First-principles data

FeCo₄ZnGa₂ (P4/mmm) was studied in hybrid DFT (HSE06), where its magnetization M equals 0.98 μB per atom.

Within HSE06+D3(BJ), HfVSe₄ (P3̄m1) (superlattice, 2/2 stacking) is found to have a magnetization M of 0.17 μB per atom.

MnSeS (P3̄m1) (superlattice, 2/2 stacking) was studied in rev-vdW-DF2, where its magnetization M equals 0.88 μB per atom.

NiPtAuZn (P4/mmm) (superlattice, 1/1 stacking) was studied in r2SCAN+SOC, where its magnetization M equals 0.15 μB per atom.

Within DFT-PBEsol, IrCo₄ (I4/m) (remark: doubtful) is found to have a magnetization M of 1.01 μB per atom.

Within DFT-PBEsol, NbTaCo3Ir (R3m) is found to have a magnetization M of 0.16 μB per atom.

Within hybrid DFT (HSE06), TiCrMo₂C₂N₂ (P3̄m1) (superlattice, 2/2 stacking) is found to have a magnetization M of 0.10 μB per atom.

MgMnSe2 (P4/nmm) (4 + 4 superlattice) was studied in DFT-PBEsol (remark: not the ground state), where its magnetization M equals 1.16 μB per atom.

Within OFR2, NbCo₄Cu (F4̄3m) is found to have a magnetization M of 0.63 μB per atom.

Within DFT-PBEsol, ordered Zr₀.₅Ti₀.₅Mn₂ (F4̄3m) is found to have a magnetization M of 0.40 μB per atom.

TaNbCr₃Co (P2/m) (superlattice, 1/1 stacking) was studied in DFT (LDA), where its magnetization M equals 0.00 μB per atom.

Zr₄CoRh (P4/mmm) (superlattice, 1/1 stacking) was studied in revTPSS, where its magnetization M equals 0.15 μB per atom.

Within LDA (VWN), a freestanding sheet of CrSCl (2L, parallel, top-layer Cl over bottom-layer Cr) is found to have a magnetization M of 1.00 μB per atom.

Within HSE03, a freestanding sheet of MnSeTe is found to have a magnetization M of 1.05 μB per atom.

Within LDA+U, a sheet of NpO2F2 is found to have a magnetization M of 0.20 μB per atom.

VSnO₄ (Cmmm) (superlattice, 1/1 stacking) was studied in AM05, where its magnetization M equals 0.17 μB per atom.